SbI4 (P-43m); r2SCAN+rVV10; formation energy -0.14 eV per atom
trigonal Al2InSb3 (P3m1); HSE06; calculated least direct gap 1.43 eV
trigonal In2MgSe3 (P3m1); r2SCAN; formation energy -0.85 eV per atom
cubic GeO20Sb12 (I23); r2SCAN; calculated Kane energy of the transition across the least direct gap 0.02 eV
monoclinic CuOTl (P2_1/c), temperature: 300; Boltzmann equation in the hybrid HSE06 (remark: relaxed again to a volume 10% larger than its try's); mean lattice thermal conductivity in HSE06 at 300 K 0.29 W/(m K); lattice thermal conductivity in its worst direction at 300 K by the Boltzmann equation in HSE06 0.27 W/(m K); ratio of the best direction's lattice thermal conductivity to the worst's at 300 K by the Boltzmann equation in HSE06 1.17; mean width of the phonons, as a share of their frequency, at 300 K by the Boltzmann equation in HSE06 6.77 %; share of the lattice thermal conductivity that is tunnelling between modes at 300 K by the Boltzmann equation in HSE06 50.85 %
ScHf2N3 (P63mc); r2SCAN; shear modulus 185 GPa; Young's modulus 446 GPa
cubic C3Si4 (I2_13); r2SCANh; static dielectric constant 10.9
tetragonal N2ThZn (P4/mmm); HSE06; formation energy -0.77 eV per atom
LiB (Pmma); PBEsol; formation energy 0.08 eV per atom
monoclinic Hf3S6Sc (C2/m), (001)-oriented surface; r2SCAN+rVV10; surface energy 0.74 J/m²
tetragonal LuO4Pa (P4/mmm), temperature: 300; r2SCAN; lattice thermal conductivity in its best direction at 300 K by the Boltzmann equation in r2SCAN 11.11 W/(m K); mean lattice thermal conductivity with one isotope of each element at 300 K by the Boltzmann equation in r2SCAN 10.60 W/(m K); share of the heat-carrying phonons' scattering that is by four-phonon collisions at 300 K by the Boltzmann equation in r2SCAN 4.1 %; free path beyond which half of the heat is carried at 300 K by the Boltzmann equation in r2SCAN 9.1 nm; lattice thermal conductivity along a at 300 K by the Boltzmann equation in r2SCAN 11.11 W/(m K); lattice thermal conductivity along b at 300 K by the Boltzmann equation in r2SCAN 11.11 W/(m K)
monoclinic GaSc2Si (P2_1/m); r2SCAN; resistivity at 300 K of a square wire 8 nm wide in r2SCAN, with any correction for spin-orbit coupling 18.3 μΩ cm; Drude lifetime of the electrons at 300 K in r2SCAN, with any correction for spin-orbit coupling 14.5 fs; phonon-limited resistivity at 77 K by Ziman's formula in r2SCAN, with any correction for spin-orbit coupling 2.78 μΩ cm; plasma energy in r2SCAN, with any correction for spin-orbit coupling 3.61 eV; rise of the phonon-limited resistivity with temperature at 300 K in r2SCAN, with any correction for spin-orbit coupling 0.388 % per K; ratio of the highest to the lowest resistivity by direction 5.45
orthorhombic BiS4Tl (Pcca), temperature: 900, bands: hse06, carriers: electrons, doping: 19; AMSET without the carriers' screening of phonons (r2SCAN's bands fitted to HSE06's, with spin-orbit coupling); Seebeck coefficient with 10¹⁹ electrons per cm³ at 900 K by AMSET -356 μV/K; peak power factor with electrons at 900 K by AMSET 7.3 μW/(cm K²); peak power factor with electrons at 900 K by AMSET along the best axis 8.6 μW/(cm K²); ratio of the best axis's peak power factor with electrons at 900 K by AMSET to the worst axis's at that doping 1.4; peak figure of merit with electrons at 900 K for an assumed lattice 0.54
orthorhombic BeRb2SnTe4 (Fddd); r2SCAN+rVV10; density 4.37 g/cm³; energy above competing phases 80 meV/atom; cohesive energy 3.03 eV/atom
LiBe3NOF8 (R3); r2SCAN+D3; net magnetic moment 0.00 μB per atom
tetragonal PdPt2Ta (I4/mmm), (213)-oriented surface; r2SCAN; work function 4.86 eV
cubic HfO8Zr3 (P-43m); HSE06; calculated band gap 5.75 eV
Bi2Mo3Te3 (C2/m); r2SCAN+rVV10; density 7.87 g/cm³
anti-Ruddlesden-Popper OSb2Sr4; r2SCANh; formation energy -1.84 eV per atom
trigonal GaGeIn2S3 (P-3m1); r2SCAN with independent particles and HSE06's gap, at long wavelengths; long-wave birefringence by independent particles 0.139; long-wave refractive index by independent particles 2.75
orthorhombic Al3As3BeSe (Pmn2_1); HSEsol, of the electrons alone, at long wavelengths; birefringence 0.055; refractive index 2.769
orthorhombic CsLaTe3Zn (Cmcm); HSE06; calculated band gap 2.32 eV [experiment: band gap 2.12 eV (orthorhombic, approximate)]
orthorhombic CaCdS4Si (Ama2); r2SCAN+rVV10; largest coupling of a longitudinal thickness vibration 1.9 %; largest longitudinal piezoelectric strain coefficient 6.7 pC/N; largest longitudinal piezoelectric stress coefficient 0.38 C/m²; largest transverse coefficient e31,f of a clamped film 0.43 C/m²; largest longitudinal piezoelectric voltage coefficient 69.3 mV m/N; largest harvesting figure e31,f²/ε 2.0 GPa
orthorhombic F3P (Pna2_1); r2SCAN+rVV10; formation energy -2.51 eV per atom